Within DFT-PBEsol, Rh4LiSn7 in C2/m (close pair) is found to have an electronic density of states near the Fermi level (within about 0.4 eV) of 0.452 states/eV per atom.
monoclinic ScZr4 in C2/m was studied in hybrid DFT (HSE06), where its electronic density of states near the Fermi level (within about 0.4 eV) equals 1.156 states/eV per atom.
cubic Ir7Al in Fm-3m was studied in WC, where its electronic density of states near the Fermi level (within about 0.4 eV) equals 0.813 states/eV per atom.
Within DFT (r2SCAN), tetragonal TaVW4Mo2 in P-4m2 is found to have an electronic density of states near the Fermi level (within about 0.4 eV) of 0.429 states/eV per atom.
A neutral Sc_Y center in tetragonal YScTe in P4/nmm (calculated in a cell of 24 atoms) was studied in EV93, where its electronic density of states near the Fermi level (within about 0.4 eV) equals 0.859 states/eV per atom.
A Sc_Ca center in trigonal SrCaSi4 in P-3m1 (1 out of 4) was studied in DFT (r2SCAN), where its electronic density of states near the Fermi level (within about 0.4 eV) equals 0.216 states/eV per atom.
Cd substituting for In in ScZr9In2 in P4/mmm (1 in 8) was studied in HSEsol, where its electronic density of states near the Fermi level (within about 0.4 eV) equals 0.837 states/eV per atom.
A neutral Co_Mn center in tetragonal Ti2MnIr2CoAl2 in P-4m2 (calculated in a cell of 32 atoms) was studied in SOGGA (remark: doubtful), where its electronic density of states near the Fermi level (within about 0.4 eV) equals 0.439 states/eV per atom, its spin polarization ratio near the Fermi energy equals 37.70 %, its net spin magnetization integrated over the cell equals 2.036 μB and its highest spin magnetic moment among all atomic sites equals 0.778 μB.
Within hybrid DFT (HSE06), a Pd_Si center in hexagonal Co3Si in P63/mmc (1 out of 6) (remark: doubtful: the cells may be in different spin or electronic states, so their differences needn't come from the stated change) is found to have an electronic density of states near the Fermi level (within about 0.4 eV) of 0.281 states/eV per atom and a net spin magnetization integrated over the cell of 33.22 μB.
monoclinic Mg3TlInGa3 in C2 was studied in DFT (r2SCAN), where its electronic density of states near the Fermi level (within about 0.4 eV) equals 0.348 states/eV per atom.
A neutral Si_Al center in trigonal GdAl2Si2 in P-3m1 (calculated in a cell of 30 atoms) was studied in hybrid DFT (HSE06), where its electronic density of states near the Fermi level (within about 0.4 eV) equals 0.271 states/eV per atom, its spin polarization ratio near the Fermi energy equals 4.38 %, its net spin magnetization integrated over the cell equals 43.27 μB and its highest spin magnetic moment among all atomic sites equals 7.145 μB.
Within DFT-PBEsol, a Bi_Sb center (site 3 of 3) in monoclinic Mo2Sb3 in C2/m (1 out of 18) (remark: doubtful: the average over energy may be far from the value at the Fermi level itself, and can even change the other way) is found to have an electronic density of states near the Fermi level (within about 0.4 eV) of 0.490 states/eV per atom.